DFT results

Task: estimate the PBEsol on rescaled r2SCAN geometries result for the Ti-P complex formed by replacing two Ru atoms with one Ti and one P in hexagonal Ru [P6_3/mmc, #194] (supercell of 96 sites, pair distance 3.75 Å, ideal sites 3.79 Å apart, 4 shared host neighbours) (remark: the same calculation in r2SCAN missed its lab check on indium's pairs in Cu and Ag; the interaction reaches far, so further shells and periodic images may matter).
Answer: E_b (positive if bound) -0.030 eV